Calculated properties

Task: estimate the r2SCAN meta-GGA result for Hf2ZrAlN (No. 63).
Answer: electrons per atom (filled shells, Hf 5d) 2.9, band centre from the Fermi level (filled shells, Hf 5d) -2.22 eV, electrons per atom (filled shells, Zr 4d) 2.9, band centre from the Fermi level (filled shells, Zr 4d) -2.10 eV, electrons per atom (filled shells, Al 3p) 2.4 and band centre from the Fermi level (filled shells, Al 3p) -2.29 eV

Q: What does r2SCAN meta-GGA give for Y6Ge2TeS3 (No. 12)?
A: The electrons per atom (filled shells, Y 4d) is 2.0, the electrons per atom (filled shells, Ge 4s) is 1.3, the band centre from the Fermi level (filled shells, Ge 4s) is -8.32 eV, the electrons per atom (filled shells, Ge 4p) is 3.3, the band centre from the Fermi level (filled shells, Ge 4p) is -1.86 eV and the electrons per atom (filled shells, Te 5s) is 1.6.